Hf2SnSiO8 (space group I-4m2), neutral Hf vacancy (8-fold site), 24-atom cell, from the pure elements / GGA-PBE / defect formation enthalpy ΔHf: 17.29 eV
SnGe (space group P-3m1), neutral Ge interstitial, 36-atom cell, Ge-rich / r²SCAN (remark: doubtful: it includes the strain energy of another functional's geometry) / defect formation enthalpy ΔHf: 1.39 eV
Ga5As3Sb2 (space group Cm), neutral Sb-on-As antisite (site 1 of 3), 30-atom cell, from the pure elements / GGA-PBEsol / defect formation enthalpy ΔHf: 0.42 eV
cubic HfMg₄N₄ (space group P-43m), neutral Hf antisite on the Mg site (Hf_{Mg}) (site 1 of 2), 36 atoms per supercell, pure elements as reference / MACE-MPA-0+D3(BJ) (machine-learned potential) / defect formation enthalpy ΔHf: -0.26 eV
tetragonal AlGa₂Sb₃ (space group I-4m2), neutral vacant Al site (Va_{Al}), (001) biaxial strain ε = -1%, 30-atom cell, relative to the pure elements / LDA (remark: doubtful: it includes the strain energy of another functional's geometry) / defect formation enthalpy ΔHf: 2.38 eV
willemite-II Si3N4 (space group I-43d), neutral Si vacancy, 28-atom cell, Si-rich / GGA-PBE / defect formation enthalpy ΔHf: 10.13 eV
GeBi3SbTe7 (space group P3m1), neutral Sb-on-Bi antisite (site 3 of 3), 36-atom cell, from the pure elements / PET-MAD-S 1.6 (machine-learned potential) (remark: doubtful: it includes the strain energy of another functional's geometry) / defect formation enthalpy ΔHf: 0.29 eV
TaWMoP3 (space group P3m1), neutral Ta interstitial, 24-atom cell, from the pure elements / r²SCAN / defect formation enthalpy ΔHf: 6.92 eV
tetragonal CaF₂ (space group I4/mmm), neutral H at an interstitial site (Hᵢ), +1.5% biaxial (001) strain, 24-atom supercell, Ca-rich conditions / GGA-PBE (remark: doubtful: it includes the strain energy of another functional's geometry) / defect formation enthalpy ΔHf: 2.47 eV
trigonal Cd₅HgS₆ (space group P3m1), neutral Hg antisite on the Cd site (Hg_{Cd}) (site 4 of 5), 36 atoms per supercell, pure elements as reference / LDA (remark: doubtful: it includes the strain energy of another functional's geometry) / defect formation enthalpy ΔHf: 0.85 eV
orthorhombic Ge₇Si (space group Amm2), neutral Ge antisite on the Si site (Ge_{Si}), Si-rich limit, 32-atom supercell / rSCAN (remark: doubtful: it includes the strain energy of another functional's geometry) / defect formation enthalpy ΔHf: -0.14 eV
monoclinic Ge₅Si₉ (space group C2), neutral vacant Ge site (Va_{Ge}) (site 1 of 3), Si-rich limit, 28-atom supercell / SevenNet-0 (machine-learned potential) / defect formation enthalpy ΔHf: 2.35 eV
trigonal BMoW (space group P3m1), neutral W antisite on the Mo site (W_{Mo}), 27 atoms per supercell, pure elements as reference / GGA-PBEsol / defect formation enthalpy ΔHf: 0.03 eV
trigonal CrMo₂N₄Ta (space group P3m1), neutral Ta antisite on the Cr site (Ta_{Cr}), 32 atoms per supercell, pure elements as reference / GGA-PBEsol (remark: doubtful) / defect formation enthalpy ΔHf: -0.94 eV
monoclinic Mg₄O₅Zn (space group C2/m), neutral Zn antisite on the Mg site (Zn_{Mg}) (site 2 of 2), 30 atoms per supercell, pure elements as reference / r²SCAN / defect formation enthalpy ΔHf: 2.96 eV
Co3PdSi4 (space group R3), neutral Pd-on-Si antisite (next to 6 Co, 1 Pd and 6 Si), 32-atom cell, from the pure elements / GGA-PBEsol / defect formation enthalpy ΔHf: 0.67 eV
monoclinic AlAs₂In₂P (space group Cm), neutral As antisite on the In site (As_{In}), 30 atoms per supercell, pure elements as reference / GGA-PBEsol (remark: doubtful) / defect formation enthalpy ΔHf: 1.58 eV
rhombohedral Ge₃N₈Si₃ (space group R-3m), neutral Ge antisite on the Si site (Ge_{Si}) (6-fold site), 28 atoms per supercell, pure elements as reference / PET-MAD-S 1.6 (machine-learned potential) / defect formation enthalpy ΔHf: 2.57 eV
CdZn2S3 (space group P3m1), neutral Zn vacancy (site 2 of 4), 36-atom cell, from the pure elements / GGA-PBE / defect formation enthalpy ΔHf: 4.15 eV
YAu4Ag (space group F-43m), neutral Y-on-Au antisite, 24-atom cell, from the pure elements / PET-OMAD-S (machine-learned potential) / defect formation enthalpy ΔHf: -0.31 eV
cubic BaMoO₃, neutral vacant Mo site (Va_{Mo}), 40 atoms per supercell, pure elements as reference / WC (remark: doubtful: it includes the strain energy of another functional's geometry) / defect formation enthalpy ΔHf: 2.38 eV
trigonal MgO₂Zn (space group P3m1), neutral vacant O site (Va_{O}) (next to 1 Mg and 3 Zn), 32 atoms per supercell, pure elements as reference / GGA-PBEsol / defect formation enthalpy ΔHf: 4.45 eV
InAlPSb (space group R3m), neutral Sb vacancy, 28-atom cell, from the pure elements / PET-OMAD-S (machine-learned potential) / defect formation enthalpy ΔHf: 0.21 eV
monoclinic Cd₃SSe₂ (space group Cm), neutral vacant Cd site (Va_{Cd}) (site 4 of 6), 36 atoms per supercell, pure elements as reference / r²SCAN / defect formation enthalpy ΔHf: 3.96 eV